Q: What does r2SCAN ΔSCF on r2SCAN+rVV10 geometries give for a surface Ti atom (bonded to 4 O, and to O of the adsorbate; 1.4 Å below the adsorbate-free surface's top heavy atom) beside adsorbed atomic O on surface-hydroxylated anatase TiO<sub>2</sub>(001) (4.7 OH_t/nm²) (0.78 nm⁻² coverage) (remark: the real surface's full reconstruction is left out; a bond of the surface opens; less sure for a transition metal in a compound)?
A: The Ti 2p3/2 BE shift from the substrate signal is -0.39 eV, the ΔBE_initial(Ti 2p3/2) vs. substrate peak is -0.80 eV and the final-state relaxation term in BE(Ti 2p3/2) − BE(substrate Ti 2p3/2) is 0.41 eV.